formula  system  functional  remark  work function of the uncoated surface [eV]
pristine Ir(111)  ordered monolayer of the carboxylic acid C11H5F17O2 (R-COOH → RCOO* + ½ H2, R = 1H,1H,2H,2H-perfluorodecyl), 3.14 molecules per nm², 2 per cell  rev-vdW-DF2  not checked against measurements  5.79
bare θ-TaN(0001), ending in Ta  ordered monolayer of the phosphonic acid C8H19O3P (R-PO(OH)2 → RPO3H* + ½ H2, R = octyl), 3.84 molecules per nm², 2 per cell  optB88-vdW on rev-vdW-DF2 geometries  not checked against measurements; noisy by about 0.05 eV  5.26
pristine Al(111)  ordered monolayer of the thiol C11H24S (R-SH → RS* + ½ H2, R = undecyl), 4.15 molecules per nm², 2 per cell  BEEF-vdW on rev-vdW-DF2 geometries  not checked against measurements  4.27
bare Mo(110)  ordered monolayer of C6H6O (R-OH → RO* + ½ H2, R = phenyl), 3.58 molecules per nm², 1 per cell  r2SCAN+rVV10 on rev-vdW-DF2 geometries  not checked against measurements  4.76
pristine Ni(111)  ordered monolayer of the thiol C6HF5S (R-SH → RS* + ½ H2, R = pentafluorophenyl), 2.75 molecules per nm², 1 per cell  r2SCAN+rVV10 on rev-vdW-DF2 geometries  not checked against measurements  5.01
clean tetragonal W2N(001) with the β-Mo2N structure  ordered monolayer of the phosphonic acid C18H39O3P (R-PO(OH)2 → RPO3H* + ½ H2, R = octadecyl), 3.64 molecules per nm², 2 per cell  optB88-vdW on rev-vdW-DF2 geometries  not checked against measurements; noisy by about 0.05 eV  4.24
unmodified ZrN (100) surface  ordered monolayer of the phosphonic acid C12H27O3P (R-PO(OH)2 → RPO3H* + ½ H2, R = dodecyl), 3.18 molecules per nm², 1 per cell  optB88-vdW on rev-vdW-DF2 geometries  not checked against measurements; noisy by about 0.05 eV  2.71
pristine Ti(0001)  ordered monolayer of the phosphonic acid C8H19O3P (R-PO(OH)2 → RPO3H* + ½ H2, R = octyl), 4.49 molecules per nm², 1 per cell  r2SCAN+rVV10 on rev-vdW-DF2 geometries  not checked against measurements; r2SCAN+rVV10's magnetism here may be an artefact  4.62